crystal & space group & system & method & result \\
\hline
tantalum gold gallium carbide Ta4AuGaC2 & No. 187 & - & DFT (r2SCAN) & plasma frequency ω_p 3.95 eV; square root of the mean-square Fermi velocity 4.99 ×10⁵ m/s; ρλ 17.0 ×10⁻¹⁶ Ω m²; ħω_p,min 1.88 eV; largest principal plasma frequency 4.64 eV; ρ_0λ along the best axis 12.3 ×10⁻¹⁶ Ω m² \\
CaHBr & No. 63 & - & r²SCAN+rVV10 shifted to the HSE06 gap & refractive index extrapolated to infinite wavelength 1.85; high-frequency dielectric constant 3.42; refractive index at 589 nm 1.89; long-wavelength birefringence 0.035; Δn at 589 nm 0.033; Abbe no. 30 \\
ScPd2 intermetallic & No. 12 & - & DFT (r2SCAN) & R(450 nm) 47 %; R(550 nm) 48 %; R(633 nm) 50 %; R(650 nm) 50 % \\
Sc2GaVO6 & R3 & - & r²SCAN+U shifted to the HSE06 gap & direct absorption edge (α = 1 μm⁻¹) 3.20 eV; calculated absorption onset relative to the band gap 0.06 eV; direct absorption edge (α = 10 μm⁻¹) 5.36 eV; direct contribution to the absorption coefficient at 589 nm 0.00 per μm; ideal PCE at 0.5 μm absorber thickness (direct transitions only) 1.2 % \\
LaAg2PuO2Te2 & No. 99 & - & DFT (r2SCAN) & energy separation to the next valence band of the same spin 0.01 eV \\
BaSr2Zn4 & Immm & - & DFT (r2SCAN) & colour parameter L* 86; CIELAB a* (+ red, − green) 1; CIELAB yellow-blue coordinate b* 7; CIELAB chroma C* 7 \\
nickel vanadium fluoride NiVF6 & No. 2 & - & r²SCAN+U & magnitude of e²qQ/h at the V site 13.9 MHz; V NQR frequency ν_NQR (highest line) 2.97 MHz \\
barium lutetium cobalt oxide BaLuCo4O7 & No. 9 & - & r²SCAN+U & m_e* at 3° from the (100) plane normal 13 m0 \\
Ti2PdIn intermetallic & No. 123 & - & DFT (r2SCAN) & absorption cross section per unit volume of a small sphere in water from 400 to 700 nm 18 μm²/μm³; absorption cross section per unit volume of a small sphere in water from 700 to 1350 nm 6.7 μm²/μm³ \\
PrPtSn intermetallic & No. 62 & 119Sn Mössbauer resonance & DFT (r2SCAN) & Sn IS vs. CaSnO3 or SnO2 1.69 mm/s; Mössbauer quadrupole splitting of tin -0.68 mm/s; main component V_zz of the EFG tensor at Sn 8.15 ×10²¹ V/m²; electric field gradient asymmetry η at the tin nucleus 0.14 \\
MoNiIr2 & I4/mmm & - & DFT (r2SCAN) & ε_2^inter(0.5 eV) 102; ε_2^inter(0.75 eV) 69; ε_2^inter(1 eV) 47; ε_2^inter(1.25 eV) 35; ε_2^inter(1.5 eV) 35; ε_2^inter(2 eV) 36 \\
V3TeCl7 & P3m1 & - & r²SCAN+U+rVV10 & ⟨V_Bader⟩(V) 9.9 Å3; ⟨V_Bader⟩(Te) 36.9 Å3; ⟨V_Bader⟩(Cl) 28.5 Å3 \\